Calculated properties

Task: estimate the r2SCAN+rVV10 result for the reaction Ge-H* + SiH2Cl2 → Ge-Cl* + SiH3Cl on Ge(100) (2×1) reconstructed surface with every dimer atom capped by one H (surface cell area 1.28 nm²).
Answer: r(Ge–Cl) for the bond formed, product structure 2.19 angstrom